diffusion of the Si self-interstitial along the Σ3 (112)[1-10] symmetric tilt grain boundary in fluorite CoSi2
functional: RPBE
remark: not checked against measurements; the defect's lowest form includes an antisite, and might come apart
ΔE_seg (reference: same defect in bulk CoSi₂, negative = segregation favored): -0.25 eV

diffusion of the Si self-interstitial along the coincidence interface of Si-terminated CoSi2(111) with bcc Ta(110), 5:8 surface cells in registry, relative rotation 24.7°, tantalum strained by 0.5% and -1.5%
functional: PBEsol
remark: the same calculation in r2SCAN missed its lab check; an idealized interface; metastable, as the host can rebuild around the defect; the defect's lowest form includes an antisite, and might come apart
ΔE_seg (reference: same defect in bulk CoSi₂, negative = segregation favored): -0.43 eV